Calculated properties

According to r²SCAN, the (011̄1) surface plane of alpha-quartz silicon(IV) oxide has an ionization energy of 8.31 eV. When SiO2 (amorphous) is measured, the ionisation energy is 9.4 eV.
According to r2SCAN+rVV10, the (110) surface of Ga2BiSb (I-42d) has an ionization energy of 4.41 eV.
At the r²SCAN level, the (010) surface plane of monoclinic Ag₂ZnSiSe₄ (Pc, No. 7) shows an ionization energy of 5.87 eV.
According to r2SCAN+rVV10, the (100) surface of Ba5Sb2O2 (Ima2) has an ionization energy of 2.02 eV.
According to r²SCAN, the (010) surface plane of monoclinic calcium monoaluminate (P2₁/m, No. 11) has an ionization energy of 5.61 eV.
According to r²SCAN, the (100) surface plane of monoclinic YAlSe₃ (P2₁/c, No. 14) has an ionization energy of 6.66 eV.
At the r²SCAN level, the (110) surface plane of alpha-manganese(II) molybdate shows an ionization energy of 5.36 eV.
According to r2SCAN+rVV10, the (111) surface plane of double perovskite LiBa₂ReO₆ (Fm3̄m, No. 225) has an ionization energy of 4.81 eV.
At the r²SCAN level, the (101) surface plane of monoclinic YV₃O₉ (P2₁/m, No. 11) shows an ionization energy of 7.72 eV.
According to r²SCAN, the (100) surface plane of orthorhombic AgSbS (Pnma, No. 62) has an ionization energy of 4.84 eV.
At the r²SCAN level, the (101) surface plane of monoclinic SrTi(AsO₄)₂ (C2/m, No. 12) shows an ionization energy of 7.53 eV.
According to r²SCAN, the (010) surface plane of beta-tin(II) tetraborate has an ionization energy of 5.21 eV.
At the r²SCAN level, the (111) surface plane of monoclinic Ba₂Cu₂O₃ (C2/m, No. 12) shows an ionization energy of 3.47 eV.
According to r²SCAN, the (010) surface plane of monoclinic erbium borate (C2/c, No. 15) (remark: 4f levels left out) has an ionization energy of 6.47 eV.
According to r²SCAN, the (010) surface of Zn3MoN4 (Pmn21) has an ionization energy of 5.54 eV.
According to r²SCAN, the (101̄) surface plane of monoclinic Li₃Ba₂NbN₄ (C2/c, No. 15) has an ionization energy of 2.10 eV.
According to r²SCAN, the (120) surface plane of kappa-aluminium oxide has an ionization energy of 6.91 eV.
At the r²SCAN level, the (211̄) surface plane of monoclinic Y₂ZrO₅ (P2₁/c, No. 14) shows an ionization energy of 6.25 eV.
According to r2SCAN+rVV10, the (001) surface of Ag2HgSnTe4 (I-42m) has an ionization energy of 5.14 eV.
At the r²SCAN level, the (010) surface plane of orthorhombic In₂Ga₃As₃S₃ (Pmm2, No. 25) shows an ionization energy of 6.01 eV.
At the r²SCAN level, the (010) surface plane of monoclinic MgTeO₄ (P2/c, No. 13) shows an ionization energy of 7.64 eV.
According to r²SCAN, the (100) surface plane of tetragonal RbAg₂AsS₄ (I4̄2m, No. 121) has an ionization energy of 5.07 eV.
At the r²SCAN level, the (100) surface plane of orthorhombic SrLu₂S₄ (Pnma, No. 62) shows an ionization energy of 5.04 eV.
At the r2SCAN+rVV10 level, the (001) surface plane of orthorhombic Li₂SrBr₄ (Pnma, No. 62) shows an ionization energy of 7.07 eV.
At the r²SCAN level, the (112̄3) surface plane of rhombohedral AgAsO₃ (R3̄, No. 148) shows an ionization energy of 6.47 eV.
According to r2SCAN+rVV10, the (001) surface plane of tetragonal Hg₃ZnTe₄ (I4̄2m, No. 121) has an ionization energy of 5.29 eV.
At the r2SCAN+rVV10 level, the (010) surface plane of orthorhombic AuAlTe₂ (Ibam, No. 72) shows an ionization energy of 5.29 eV.
At the r2SCAN+rVV10 level, the (0001) surface of SnS2 (R-3m) shows an ionization energy of 7.08 eV. In experiments on SnS2 (P-3m1), the ionisation energy is 6.44 eV (single crystal, 300 K, slight surface contamination, possible band bending, XPS).
At the r²SCAN level, the (110) surface plane of garnet-type CGGG shows an ionization energy of 6.40 eV.
At the r²SCAN level, the (010) surface of ZnAlON (Pca21) shows an ionization energy of 5.78 eV.
According to r2SCAN+rVV10, the (100) surface plane of tetragonal CuIn₂Se₄ (I4̄, No. 82) has an ionization energy of 4.91 eV.
According to r2SCAN+U+rVV10, the (101̄0) surface plane of hexagonal molybdenum(III) bromide (P6₃/mcm, No. 193) has an ionization energy of 7.08 eV.